Simulation summary

A Ta atom (bonded to 6 N at 2.24 to 2.30 Å and 1 Ta at 2.79 Å; 2.2 Å into the electrode from the electrode's outer plane) in a stack of amorphous Al2O3 between TaN(001) electrodes was studied in PBEsol ΔSCF on r2SCAN geometries (remark: atoms' shifts narrowly missed their lab check; one small model of the interface; the stack has a lower, rebuilt form), where its difference of the Ta 4f binding energy from that of gaseous TaF5 (the solid's counted from the Fermi level, and the gas's from the vacuum level) equals -11.59 eV, its core-level Ta 4f binding-energy shift (relative to the mean line inside the electrode) equals -0.25 eV, its initial-state part of the Ta 4f shift (relative to the mean line inside the electrode) equals -0.34 eV and its final-state (screening) part of the Ta 4f shift (relative to the mean line inside the electrode) equals 0.09 eV.